Computed values

crystal  symmetry  system  functional  result
Mg₆SnAl  P4/mmm, no. 123  -  LDA  density of electronic states g(E) within roughly 0.2 eV on either side of the Fermi level 0.422 states/eV per atom
HfZr₃S₃Se₅  Cm, no. 8  at a pressure of 8 GPa  HSE06+D3(BJ)  computed band gap 0.37 eV
BiSb3SeTe5  -  sheet, +2% uniaxial strain in its plane, at right angles to a shortest lattice vector  LDA  computed band gap 0.56 eV
MoFeGa  Imm2, no. 44  parallel (FM) spin order  optB86b-vdW  density of electronic states g(E) within roughly 0.4 eV on either side of the Fermi level 0.734 states/eV per atom; largest atomic spin magnetic moment 0.000 μ_B
Y2TaCo2  Immm  -  optB86b-vdW  computed band gap 0.00 eV
Nb₃Ru  Pm3̄n, no. 223  -0.5% axial strain in the [111] direction  r2SCAN  V/N 17.0 Å³/atom
C7H10NO5P  P-1  at 2 GPa  optB88-vdW  direction-averaged hole mass m_h (harmonic mean) 2.056 mₑ
Mo3Ru3Ga2  R3m  +3% biaxial strain in the (0001) plane  optB86b-vdW  density of electronic states g(E) within roughly 0.2 eV on either side of the Fermi level 0.458 states/eV per atom
Hf₂Mo₃  R3̄m, no. 166  -  HSE03  computed band gap 0.00 eV
NaCaLuF₆  P3, no. 143  -  MVS  electron effective mass 0.56 mₑ
ReSnTeS₂Se  Cm, no. 8  -1.5% (010) biaxial strain  PBEsol  V/N 22.6 Å³/atom
zirconium trisulphide  P2₁/m, no. 11  applied [001]–[010] shear of +6.75%  SCAN+rVV10  total energy per atom referenced to zero strain 5.189 meV/atom; shearing stress (τ) 1.181 GPa
Y₂PdMn₃Ga₄  P4̄m2, no. 115  -  AM05  density of electronic states g(E) within roughly 0.2 eV on either side of the Fermi level 0.746 states/eV per atom; spin polarization near the Fermi level -16.72 %; largest atomic spin magnetic moment 3.393 μ_B
SrLa₂PbO₆  R3̄, no. 148  -  r2SCAN  Θ_D (elastic) 331.0 K
VTiMoS₆  P3m1, no. 156  -  r2SCAN+D3(BJ)  density 3.960 g/cc; mean nearest-neighbor separation 2.393 Å; a 3.222 Å; c-axis lattice parameter 18.06 Å; mean distance d_avg of the 6 nearest atoms from the V site 2.368 Å
tungsten sulfide selenide  Imm2, no. 44  -  r2SCAN+D3(BJ)  V/N 19.3 Å³/atom
Na₂La₂SbCl₅  I4/mmm, no. 139  at a pressure of 2 GPa  PBEsol+D3(BJ)  V/N 29.2 Å³/atom
MoCo₃  P4/mmm, no. 123  -  vdW-DF2  net spin moment 0.92 μB/atom
BaRh3Cu2  P6/mmm  -  PBEsol  lowest Γ-point phonon frequency excluding acoustic modes (imaginary reported as negative) 69.27 cm-1
SbNS₂F₆  C2/m, no. 12  at a pressure of 1 GPa  mTASK  computed band gap 3.41 eV
Zr₄S₅Se₂Te  P3m1, no. 156  -  r2SCAN+D3(BJ)  density 4.622 g/cc; mean nearest-neighbor separation 2.640 Å; a 3.633 Å; c-axis lattice parameter 25.49 Å; mean distance d_avg of the 6 nearest atoms from the Zr site 2.657 Å
ordered Zn₀.₅Hg₀.₅S  P2₁/m, no. 11  -  HSEsol  electron effective mass 0.20 mₑ
Pd2AgCu3  I4/mmm  -  BEEF-vdW  density of electronic states g(E) within roughly 0.4 eV on either side of the Fermi level 0.290 states/eV per atom
BaSnV₂O₈  P3̄m1, no. 164  -  r2SCAN  Voigt–Reuss–Hill shear modulus 29.93 GPa; Young's modulus (Voigt–Reuss–Hill average) 78.53 GPa; elastic constant C11 140.2 GPa; elastic constant C12 70.65 GPa; elastic constant C13 36.29 GPa